First-principles data

Compound  Symmetry  System  Method  Result  lab value
tetragonal In₂GaAlN₄  P4̄2m  -  GGA-PBE  incompressibility 149 GPa  -
cubic SrCaSn₂O₆  Fm3̄m  at p = 7.5 GPa  HSE06  calculated min. direct gap 4.016 eV  -
rhombohedral GaInNSb  R3m  -  LDA  calculated Eg 0.00 eV  -
ZnTe  F-43m  +2% biaxial strain in the (001) plane  GGA-PBE  wavenumber of the lowest-lying optical phonon at the Brillouin zone centre (negative if imaginary) 181.0 1/cm  -
Ba2CaSn3O9  Cmmm  -  MACE-MPA-0 (machine-learned potential)  atomic volume 14.2 Å³/atom  -
monoclinic Cu₂BiSbTe₄  P2₁/m  -  PBE+D3(BJ)  atomic volume 28.6 Å³/atom  -
AlTaO4  P2/c  -  revTPSS  calculated min. direct gap 3.926 eV  -
rocksalt titanium carbide  -  -  LDA  incompressibility 291 GPa  bulk modulus = 241 GPa (single crystal, 298 K)